Simulation summary

F-terminated monoclinic HfO₂(001) (7.6 bridging F/nm²), Mo atom (in F5Mo; bonded to 5 F, and to O of the surface) of reacted MoF6 (split into F5Mo (on Hf and O) and F (on Hf)), adsorbate coverage of 0.95 per nm² by r²SCAN ΔSCF on r²SCAN+rVV10 geometries (remark: its lab check passed, but had no case like this; one of several forms of this termination; the surface is metastable, as it has a lower form; its calibration, in a metal, may not carry over; other products may be lower; less sure, as electrons probably drifted into a level that the hole pulls down; functionals disagree widely; less sure for a transition metal in a compound) → Mo 3d5/2 core-level binding energy (CLBE, from the surface's pre-adsorption vacuum level, aligned to one measured peak) 240.99 eV
hydroxylated α-cristobalite SiO₂(101) (single silanols, 4.9 OH/nm²), band of the bend of OH bonded to Si (mixed with the Si-O stretch of OH bonded to Si; the lower in wavenumber of 2 such; 3 modes per cell) at the reacting site after the step O-H* + Hf(OMe)4 → O-Hf(OMe)3* + MeOH, computational cell 1.6 nm² in area by r²SCAN+rVV10 (remark: the product may have lower forms) → proportion of the band due to the named motion 55 %